First-principles data

ordered ScAs0.5Sb0.5 (space group R-3m) ((10-10) biaxial strain, ε_∥ = +1.5%, ε_⊥ = 0) was studied in SCAN, where its DOS within ~0.2 eV of E_F equals 0.162 states/eV per atom and its Fermi-surface average of v_F equals 6.423 10⁵ m/s.